Calculated properties

a calculation of effective masses (r²SCAN on HSE06+D3's structure, without spin-orbit coupling) run on calcium bismuth sulfide (CaBi2S4) (R-3m) (remark: or more) finished: electron mass in the heaviest direction = 50 mₑ
hybrid DFT (HSE06) run on Ag3PSe4 (Pmn2_1) finished: computed least direct gap = 1.58 eV
DFT (r2SCAN) run on La3Au4Al4 intermetallic (Immm) finished: volume = 23 Å³ per atom
DFT (r2SCAN) run on iron titanium tin oxide (FeTi16Sn3O40) (P1) finished: formation energy = -3.0 eV per atom